H₂CrO₂ [Cmc2₁, #36] / HSEsol (remark: not the ground state) / largest spin moment on one atom: 3.068 μB
TaSiC₂ [P6₃mc, #186], nitrogen on the carbon site (N_C) (next to 3 Si and 1 Ta), with 25% nitrogen / PBEsol / density of states within about 0.4 eV of the Fermi level: 0.501 states/eV per atom
Sc₂InN₃ (scandium indium nitride) [I4/mmm, #139], silicon on the nitrogen site (Si_N) (next to 4 In and 2 Sc), substitution level 1/15 / PBE (remark: doubtful) / net spin moment of the cell: 1 μB
intermetallic Cu₂Zn [C2/m, #12] / PBE / shortest distance between two atoms: 2.585 Å